First-principles data

## rhombohedral Cl3Cr, 2D sheet, layer count 1
rev-vdW-DF2 results
electron affinity χ: 4.99 eV

## ordered Mg0.25Hg0.75Te (R3m, No. 160), (11-20)-oriented surface, t_film = 4.6 Å
HSEsol results
calculated lowest direct bandgap: 2.239 eV